Simulation summary

Crystal	Symmetry	Theory	Formation enthalpy [eV atom⁻¹]
Ba$_{12}$In$_3$O$_4$	Im$\bar{3}$, #204	r2SCAN+rVV10	-1.41
Mg$_2$CdS$_3$	Fdd2, #43	r2SCAN	-1.37
DyNiZn	P-62m	r2SCAN	-0.46
UWO$_5$	P222$_1$, #17	r2SCAN	-2.90